[PET-MAD-S 1.6 (machine-learned potential)] CuYMg [P-62m]: incompressibility = 56 GPa
[r²SCAN] Ge2Sb3O10 [C2/m] (remark: doubtful: the average over energy may be far from the value at the Fermi level itself, and can even change the other way): electronic DOS in a window of about ±0.4 eV centered on the Fermi energy = 0.188 states/eV per atom
[HSE06] BeCdSnPbAs4 [C2] (remark: doubtful: it includes the strain energy of another functional's geometry): mixing energy relative to BeCdSn2As4 and BeCdPb2As4 in the I-4 structure = 6.889 meV per atom
[rVV10] Ga2In2Se3Te [Pm], 2D sheet, 1-layer-thick film: calculated E_g^dir = 1.323 eV
[HISS] GaInHf4N2(11-20) surface [P-6m2], 6.4 Å thick film: calculated bandgap = 0.00 eV
[HSE06] Ti2Hf3Se8Te2, 2D sheet: conduction band minimum below the vacuum level = 5.00 eV
[GGA-PBEsol] Ga3In3Sc2N8 [Cm], neutral nitrogen-site vacancy (V_N) (site 6 of 8), 32-site supercell (remark: doubtful): total magnetic moment per cell = 0.086 μB, maximum local spin moment = 0.006 μB
[GGA-PBEsol] PdBaGe(110) surface [P213], 14.3 Å thick film: surface formation energy = 0.87 J m-2